CuZn3Ga (100) surface (space group Cmcm, no. 63), slab thickness = 4.3 Å | r2SCAN+D3(BJ)-ATM | density of states within about 0.2 eV of the Fermi level: 0.376 states/eV per atom
SnGe11 (space group Pmm2), neutral Ge interstitial, 24-atom cell | DFT-r2SCAN | largest shift of a host atom: 0.220 Å
Ta4NbW11 (space group P-4m2, no. 115), neutral Vac_W (site 1 of 7), 32-atom host supercell, chemical potentials taken from the elemental phases | SevenNet-l3i5 (machine-learned potential) | defect formation energy: 3.3 eV
Mn6Co5Ga (010) surface (space group Cmmm, no. 65), slab thickness = 6.0 Å | DFT-PBEsol | surface energy: 2.8 J/m²
AgCu2I4 (space group I-4, no. 82), neutral Ag_Cu (site 1 of 2), 35-atom host supercell | DFT-r2SCAN | density of states within about 0.4 eV of the Fermi level: 0.749 states/eV per atom
W2MnB2 (space group P4/mbm, no. 127) | DFT-HSE06 (remark: not the ground state) | density of states within about 0.4 eV of the Fermi level: 0.234 states/eV per atom | spin polarisation near the Fermi level: 19.35 % | largest spin moment on one atom: 3.231 μB
titanite-type CaGe2O5 (space group C2/c, no. 15), Cu_Ge (4-fold site), 1-in-8 replacement | DFT-HSE06 | lattice constant a: 6.579 Å | lattice constant b: 8.808 Å | lattice constant c: 6.922 Å | mean distance from the doped site to its 4 nearest neighbours: 1.824 Å | change in volume per atom: 0.446 %
VZn8 (space group I4/mmm, no. 139) | r2SCAN+rVV10 | calculated band gap: 0.0 eV
ordered Hf0.2Zr0.8C (space group I4/mmm, no. 139) | SG4 | density of states within about 0.2 eV of the Fermi level: 0.143 states/eV per atom
ScMn6Sn6 (space group P6/mmm, no. 191), Sb_Sn (site 3 of 3), 1-in-18 replacement | BEEF-vdW (remark: doubtful: the average over energy may be far from the value at the Fermi level itself, and can even change the other way) | density of states within about 0.4 eV of the Fermi level: 0.531 states/eV per atom | spin polarisation near the Fermi level: -12.53 %
Li2IrSi3 (10-10) surface (space group P6_3/mmc, no. 194), slab thickness = 8.6 Å | DFT-r2SCAN | work function: 3.9 eV
GeSi13 (space group Cm, no. 8) | GFN1-xTB (tight binding) | shear modulus (Hill average): 45.87 GPa | Young's modulus (Hill average): 116.3 GPa | Poisson's ratio (Hill average): 0.268 | Vickers hardness (empirical estimate): 6.926 GPa